DFT results

At the DFT (PBEsol) level, trigonal NiCuAl3 in P3m1, trigonal shows a basal-plane resistivity scaling figure of merit (ρ0λ) of 13.05 10⁻¹⁶ Ω m², a ρλ figure of merit for c-axis transport of 17.76 10⁻¹⁶ Ω m², a VRH Poisson's ratio of 0.225, a polycrystalline longitudinal sound velocity of 7.142 km s⁻¹, a transverse sound velocity vt of the polycrystalline aggregate of 4.256 km s⁻¹ and a Debye temperature (elastic) of 582.8 K.

According to r2SCAN meta-GGA, WCSi in I4mm has a basal-plane resistivity scaling figure of merit (ρ0λ) of 6.458 10⁻¹⁶ Ω m² and a ρλ figure of merit for c-axis transport of 11.13 10⁻¹⁶ Ω m².

At the DFT (PBEsol) level, rhombohedral Ti2CN in R-3m, rhombohedral shows a basal-plane resistivity scaling figure of merit (ρ0λ) of 8.407 10⁻¹⁶ Ω m² and a ρλ figure of merit for c-axis transport of 8.659 10⁻¹⁶ Ω m².

According to DFT (PBEsol), L12 TaCo3 in Pm-3m, cubic (uniaxial strain ε = +2% along [001]) has a basal-plane resistivity scaling figure of merit (ρ0λ) of 9.418 10⁻¹⁶ Ω m², a ρλ figure of merit for c-axis transport of 9.267 10⁻¹⁶ Ω m², an elastic strain energy of 4.042 meV per atom and an applied uniaxial stress (σ > 0 for tension) of 5.568 GPa.